## TiSi6(BH4)4F24 (C2)
r2SCAN results
mass density: 1.79 g/cm³
energy above the lowest-energy combination of other phases: 24 meV atom⁻¹
cohesive energy: 4.29 eV atom⁻¹

## SrSiF6 (R-3)
r2SCAN results
mass density: 4.12 g/cm³
energy above the lowest-energy combination of other phases: -107 meV atom⁻¹

## Ca3Al2P4 (C2/c)
r2SCAN results
mass density: 2.48 g/cm³
energy above the lowest-energy combination of other phases: -35 meV atom⁻¹
cohesive energy: 4.20 eV atom⁻¹
expt.: density 2.474 g/cm³ (monoclinic, 200 K, calculated from X-ray cell)

## Mn5FeCr6N12 (P4mm)
r2SCAN results
mass density: 6.21 g/cm³
energy above the lowest-energy combination of other phases: 24 meV atom⁻¹
cohesive energy: 4.80 eV atom⁻¹
electronic DOS g(E_F): 0.18 per eV per atom

## Ca3Mg5F16 (P21/c)
r²SCAN+rVV10 results
mass density: 3.20 g/cm³
energy above the lowest-energy combination of other phases: 45 meV atom⁻¹
cohesive energy: 5.23 eV atom⁻¹

## Ta4VSb11O32 (P1)
r2SCAN results
mass density: 6.84 g/cm³
energy above the lowest-energy combination of other phases: 7 meV atom⁻¹
cohesive energy: 5.23 eV atom⁻¹

## TlIn7P8 (F-43m)
r²SCAN+rVV10 results
mass density: 5.06 g/cm³

## Nb3Se8Br4 (P-1)
r²SCAN+rVV10 results
mass density: 5.14 g/cm³
energy above the lowest-energy combination of other phases: 27 meV atom⁻¹
cohesive energy: 3.98 eV atom⁻¹

## Co2GeSi3 (R-3m)
r2SCAN results
mass density: 5.85 g/cm³
energy above the lowest-energy combination of other phases: 76 meV atom⁻¹
cohesive energy: 4.84 eV atom⁻¹
electronic DOS g(E_F): 0.34 per eV per atom

## Ag2Se (P212121)
r2SCAN results
mass density: 8.11 g/cm³
energy above the lowest-energy combination of other phases: -60 meV atom⁻¹
cohesive energy: 2.89 eV atom⁻¹
electronic DOS g(E_F): 0.02 per eV per atom
expt.: density 8.237 g/cm³ (orthorhombic, 293 K, X-ray diffraction), cohesive energy 2.91 eV per atom (heats of formation)

## Ca2U2O7 (Fd-3m)
r2SCAN results
mass density: 6.65 g/cm³
energy above the lowest-energy combination of other phases: 97 meV atom⁻¹
cohesive energy: 6.65 eV atom⁻¹

## VGaGe (Fdd2)
r²SCAN+rVV10 results
mass density: 7.37 g/cm³
energy above the lowest-energy combination of other phases: 84 meV atom⁻¹
cohesive energy: 4.22 eV atom⁻¹
electronic DOS g(E_F): 0.31 per eV per atom